Calculations on a Ga atom (neighbours O at 1.81, 1.83 and 1.91 Å; H at 1.64 Å; nearest metal In at 3.14 Å; 1.64 Å from the defect) at an O vacancy holding two H (charge +2; as one H on metal and a hydroxyl; the missing O was bonded to 2 In and 1 Ga; nearest metals Ga at 1.7 Å, In at 2.0 Å, In at 2.4 Å, Ga at 3.3 Å and Zn at 3.8 Å) in low-density amorphous InGaZnO$_4$ (4.75 g/cm³) with LAK on r2SCAN geometries (remark: such values missed their lab check; a learned potential made the glass) yield a gallium-71 quadrupolar coupling C_Q of 20.7 MHz and a quadrupolar asymmetry parameter η$_Q$ of 0.52.